Computed values

Substitutional gallium on the magnesium site adjacent to the oxygen vacancy in B1 magnesium oxide (charge 0, spin 1/2, about C4v symmetry, nucleus: O with 6 Mg at 2.10 to 2.11 Å, 4.51 Å from the atom with the most spin, mean of 4 alike) was studied in HSE06 (remark: the sign means little, as η is near 1), where its quadrupole coupling eQVzz/h of ¹⁷O equals -0.18 MHz and its field-gradient asymmetry η equals 0.95.
Within HSE06, substitutional gold on the aluminum site in alpha-alumina (charge -1, spin 1/2, about C1 symmetry, nucleus: O with 3 Al at 1.80 to 1.94 Å and 1 Au at 2.05 Å, 2.05 Å from the atom with the most spin) (remark: the sign means little, as η is near 1) is found to have a quadrupole coupling eQVzz/h of ¹⁷O of 2.76 MHz and a field-gradient asymmetry η of 0.96.
Within r2SCAN on HSE06 geometries, substitutional lithium on the gallium site adjacent to a hydrogen interstitial in β-gallium oxide (charge +1, spin 1, on the Ga site with 4 O at a mean 1.84 Å, about Cs symmetry, nucleus: O with 3 Ga at 1.85 to 2.01 Å, 2.44 Å from the atom with the most spin, mean of 2 alike) is found to have a quadrupole coupling eQVzz/h of ¹⁷O of 2.15 MHz and a net spin on the atom (in its Voronoi cell) of 0.192 electrons.
Within r2SCAN on HSE06 geometries, substitutional nitrogen on the oxygen site adjacent to substitutional tin on the hafnium site in monoclinic hafnium oxide (P21/c, monoclinic) (charge 0, spin 1/2, on the O site with 3 Hf at a mean 2.08 Å, about C1 symmetry, nucleus: O with 3 Hf at 2.03 to 2.14 Å, 2.87 Å from the atom with the most spin) (remark: this charge is never the stable one) is found to have a quadrupole coupling eQVzz/h of ¹⁷O of -0.66 MHz and a net spin on the atom (in its Voronoi cell) of 0.030 electrons.
Substitutional gallium on the zirconium site adjacent to substitutional scandium on the zirconium site in monoclinic zirconia (P21/c, monoclinic) (charge -1, spin 1/2, about C1 symmetry, nucleus: O with 1 Ga at 2.11 Å, 1 Zr at 2.28 Å and 1 Sc at 2.29 Å, with the most spin) was studied in r2SCAN on HSE06 geometries (remark: this charge is never the stable one), where its quadrupole coupling eQVzz/h of ¹⁷O equals -13.6 MHz and its net spin on the atom (in its Voronoi cell) equals 0.839 electrons.
Substitutional arsenic on the silicon site adjacent to substitutional sulfur on the oxygen site in α-quartz silica (P3221, trigonal) (charge 0, spin 1/2, about C1 symmetry, nucleus: O with 2 Si at 1.61 Å, 6.27 Å from the atom with the most spin) was studied in r2SCAN on HSE06 geometries, where its quadrupole coupling eQVzz/h of ¹⁷O equals -4.89 MHz and its net spin on the atom (in its Voronoi cell) equals 0.010 electrons.
Within r2SCAN on HSE06 geometries, substitutional aluminum on the silicon site adjacent to substitutional titanium on the hafnium site in hafnon (hafnium silicate) (charge +1, spin 1, about C1 symmetry, nucleus: O with 1 Si at 1.65 Å, 1 Hf at 2.18 Å and 1 Ti at 2.29 Å, 4.03 Å from the atom with the most spin) (remark: the sign means little, as η is near 1) is found to have a quadrupole coupling eQVzz/h of ¹⁷O of 3.81 MHz.
Within DD-PBE0 on HSE06 geometries, substitutional magnesium on the hafnium site adjacent to substitutional tungsten on the hafnium site in HZO (Pc, monoclinic) (polar orthorhombic phase, Hf and Zr in alternate (001) planes, charge -1, spin 1/2, about C1 symmetry, nucleus: O with 2 Zr at 2.13 to 2.22 Å, 1 W at 2.15 Å and 1 Mg at 2.16 Å, 2.15 Å from the atom with the most spin) (remark: the sign means little, as η is near 1) is found to have a quadrupole coupling eQVzz/h of ¹⁷O of -1.67 MHz.
Within r2SCAN on HSE06 geometries, substitutional silver on the zinc site adjacent to substitutional gallium on the zinc site in B4 zinc oxide (charge +1, spin 1/2, about C1 symmetry, nucleus: O with 3 Zn at 1.94 to 1.99 Å and 1 Ag at 2.08 Å, 2.08 Å from the atom with the most spin) is found to have a quadrupole coupling eQVzz/h of ¹⁷O of -1.84 MHz and a net spin on the atom (in its Voronoi cell) of 0.136 electrons.
Within PBEsol on HSE06 geometries, Y on Ti's site in anatase TiO2 (I41/amd) (charge 0, spin 1/2, about C2v symmetry, nucleus: O with 3 Ti at 1.91 to 2.00 Å, 2.67 Å from the atom with the most spin, mean of 4 alike) (remark: a lower, rearranged state exists; the sign means little, as η is near 1) is found to have a quadrupole coupling eQVzz/h of ¹⁷O of 1.14 MHz.
Within r2SCAN on HSE06 geometries, substitutional copper on the germanium site in tetragonal germanium dioxide (charge +1, spin 2, about C2v symmetry, nucleus: O with 2 Ge at 1.86 Å and 1 Cu at 1.94 Å, 1.94 Å from the atom with the most spin, mean of 2 alike) (remark: not a gapped ground state in this method) is found to have a quadrupole coupling eQVzz/h of ¹⁷O of 7.72 MHz and a net spin on the atom (in its Voronoi cell) of 0.160 electrons.
Within r2SCAN on HSE06 geometries, Zn on Y's site in cubic Y2O3 (Ia-3) (charge -2, spin 1/2, on the Y site with 6 O at a mean 2.28 Å, about C1 symmetry, nucleus: O with 1 Zn at 2.00 Å and 3 Y at 2.24 to 2.29 Å, 2.0 Å from the atom with the most spin) (remark: this charge is never the stable one) is found to have a quadrupole coupling eQVzz/h of ¹⁷O of -2.54 MHz and a net spin on the atom (in its Voronoi cell) of 0.051 electrons.